DFT results

crystal & space group & case & theory & remark & result \\
\hline
CH$_{3}$CC on (010)-oriented ScSi with a mixed Sc/Si terminating layer (crystal axes chosen so that c < a < b) & - & - & rev-vdW-DF2 & - & d(C_ads–Si_surf), shortest 1.92 angstrom; d(C_ads–Sc_surf), shortest 2.31 angstrom; longest intra-adsorbate C-C bond length 1.51 angstrom; maximum C–H bond distance in the adsorbate 1.11 angstrom \\
gas-phase dissociative electron attachment e⁻ + InMe2(nPr) → InMe2⁻ + nPr & - & - & r2SCAN-D4//ωB97X-D3(BJ) & not checked against measurements & thermodynamic energy threshold E$_{thr}$ at 0 K 1.06 eV \\
InP & F-43m & Sn on In's site at the antiphase boundary on (110), after sliding sideways from the ideal structure, charge +1 & r²SCAN & not checked against measurements; the reference site may not be converged & E$_{seg}$ at the site nearest the fault plane, negative for binding -0.323 eV \\
InGaZnO$_{4}$ quenched into the amorphous state at 270 K ps⁻¹ & - & Zn atom (bonded to 4 O at 1.91 to 2.07 Å), quenched sample no. 6, free of defects & r2SCAN with semicore states & such values missed their lab check; a learned potential made the glass & electric quadrupole interaction constant C_Q(⁶⁷Zn) -15.7 MHz \\
P6_3mc ZnO with a substitutional Ta_Zn concentration of 8.8×10²⁰ cm⁻³ (2.08% of Zn sites) & - & ordered neutral dopants, r2SCAN lattice parameters of the pristine host, site symmetry 3m, spin-orbit coupling neglected & HSE06 on r2SCAN geometries & not checked against measurements; its carriers are neither clearly free nor bound & mean energy of the lowest Ta d level in the conduction band (above the valence band edge) 4.89 eV; bottom of the lowest Ta d level in the conduction band (above the valence band edge) 4.84 eV; top of the lowest Ta d level in the conduction band (above the valence band edge) 4.93 eV; filling of the lowest Ta d level in the conduction band 0.0 %; share on Ta of the lowest Ta d level in the conduction band 35 % \\
β-Si$_{3}$N$_{4}$ & P6$_{3}$/m, hexagonal & Ag on the Si site, μ$_{tot}$(q = +1) = 4 μB, μ$_{tot}$(q = 0) = 3 μB & HSE06 & the spin is unsure; such values missed their lab check & spectral width of the emission at T = 0 K (e⁻ capture, initial q = +1) 0.46 eV \\
Si(100)-(2×1), with one Cl on each dimer atom & - & F atom (bonded to Si of the surface; F-surface Si 1.64 Å) of reacted F2 (split into 2 × F (on Si)), coverage 0.85 per nm² & r2SCAN on r2SCAN+rVV10 geometries & other products may be lower & atoms-in-molecules (AIM) charge on F in the ground state -0.91 e; Bader atomic charge q(F) in the core-hole final state, hole charge counted -0.13 e; Bader electrons gained by the adsorbate upon core-hole creation (overestimates the charge transfer) 0.21 \\
O-site N dopant in amorphous InGaZnO (In/Ga/Zn = 4/1/1) & - & O site originally coordinated by two Ga at 1.85 and 1.87 Å and one In at 2.13 Å & HISS & a learned potential made the glass; not checked against measurements, and a related check on crystals missed; a single hole may be bound too weakly; one site in one model & donor ionization energy (1+/0) 1.70 eV; (0/1-) CTL below the CBM 0.38 eV; (1+/0) CTL above the VBM 1.28 eV; acceptor ionization energy (0/1-) 2.60 eV \\
gas-phase reaction BCl$_{3}$ + HCOOH → BCl$_{2}$OCHO + HCl & - & - & transition-state theory with Eckart tunneling on ωB97M-V//ωB97X-D3(BJ) & this method missed its lab check on rates; overstated, as the saddle lies below the reactants & log10 of the fraction of collisions leading to reaction at 100 °C (high-pressure limit) -4.4; log10 of the fraction of collisions leading to reaction at 200 °C (high-pressure limit) -4.5; log10 of the fraction of collisions leading to reaction at 300 °C (high-pressure limit) -4.6; log10 of the fraction of collisions leading to reaction at 400 °C (high-pressure limit) -4.6 \\
amorphous Al$_{2}$O$_{3}$ with 7.2 OH/nm² & - & reaction O-H* + GaMe3 → O-GaMe2* + CH4 (GaMe3 = trimethylgallium), surface cell area 1.11 nm² & optB88-vdW//r2SCAN+rVV10 & r2SCAN+rVV10 missed its lab check on barriers; includes a surface proton's move; one patch of a glass that a learned potential made; the slab has a lower form & activation barrier relative to the adsorbed state 0.40 eV \\
HF-promoted cleavage of the Si–F bond by H2O in aqueous Si(OSiH$_{3}$)$_{3}$–F (a model cluster for fluorinated SiO$_{2}$) & - & 3 additional explicit water molecules, 1 M etchant, associative mechanism & DLPNO-CCSD(T)/CBS//B3LYP-D4 plus ωB97M-V/SMD solvation & this method missed its lab check; in ωB97M-V/SMD it lies below a neighboring minimum, so is no barrier from that side & ΔG at 25 °C from the separated reactants to the first transition state (Si–O bond formation with hydrogen transfer) 75.1 kJ/mol \\
transition state in the aqueous cleavage of the Ge-Ge bond of GeH2(GeH3)-GeH3 (a cluster model of germanium) by H2F3⁻ & - & 3 further explicit waters, etchant at 1 mol/L, direct path with no adduct; at this point: Ge-F forms, Ge-Ge breaks and 3 H transfers & B3LYP-D4/C-PCM & - & Ge–Ge(leaving group) distance 3.528 angstrom; magnitude of the imaginary vibrational frequency 830 cm-1; length of the partially formed Ge-F bond 1.847 angstrom; ∠(forming bond, bond to LG) 171 deg \\